Calculated properties

When initially bare Ge(100), with buckled dimers (p(2×2)), after adsorbing 3.1 O per nm² (1.28 nm² cell) is calculated with r2SCAN+rVV10 (remark: a rebuilt layer, which a real surface needn't reach; from a provisional projection), the average ICOHP(O–Ge) (added O bound to 3 Ge, one or more of which sit over 0.6 Å above it) is -4.93 eV and the mean ICOBI per O–Ge bond for added O coordinated to 3 Ge and lying more than 0.6 Å below at least one of them is 0.59.